Within r²SCAN, an In atom (bonded to 5 O; 3.87 Å from the defect) at interstitial H (charge +1; as a hydroxyl; nearest metals Zn at 2.3 Å, Zn at 2.4 Å, Zn at 2.5 Å, In at 2.5 Å and In at 2.7 Å) in amorphous InGaZnO4 (remark: not checked against measurements; a learned potential made the glass; without the cell's charged background, about 0.2 eV higher per unit of positive charge; with the core hole its sign may differ) is found to have an In 1s BE shift (initial state only) vs. mean In BE of the defect-free film of 0.34 eV and an In 1s binding energy shift in the initial-state approximation, relative to the same atom without the defect of 0.05 eV.